First-principles data

Mo_4/SiO2(101) (α-cristobalite, 2.4 OSiMe3 nm⁻², 2.4 OH nm⁻²) (lowest form found, unreacted with the surface) was studied in HSE06+D3(BJ)//r2SCAN+rVV10 (remark: the same calculation in r2SCAN+rVV10 missed its lab check; an atom lies within the surface; may include a change of the surface itself; rests on an intact structure that is metastable against reacting with the surface), where its average adatom–adatom binding energy per atom of the cluster, isolated-adatom reference (positive = attractive) equals 1.67 eV.